Calculations on Nb2SSeTe2 (space group P3m1) (P3m1 order with 31% unlike pairs) with HSE06+D3(BJ) yield a computed band gap of 0.00 eV.

Calculations on Sn6S5 (space group C2/m) (uniaxial strain ε = +1.6% along [001]) with hybrid DFT (HSE06) yield a computed band gap of 0.00 eV.

With hybrid DFT (HSE06), we obtain for RbRhS2 (space group R-3m) a computed band gap of 2.17 eV.

Calculations on NiPtBi3 (space group P21/m) (external pressure of 6 GPa) with HISS+SOC yield a computed band gap of 0.00 eV.

With hybrid DFT (HSE06), we obtain for ordered Hf2.5Zr0.5ZnO (space group Amm2) (external pressure of 8 GPa) a computed band gap of 0.00 eV.

With rVV10, we obtain for Mn3FePt4 (space group P4/mmm) (remark: not the ground state) a computed band gap of 0.00 eV.

Calculations on ordered GeZr0.5Ti0.5O3 (space group Pm) with SOGGA11-X yield a computed band gap of 5.59 eV.

Calculations on C10H10Fe (space group P21/c) (external pressure of 1 GPa) with HSE06+D3(BJ) yield a computed band gap of 4.91 eV.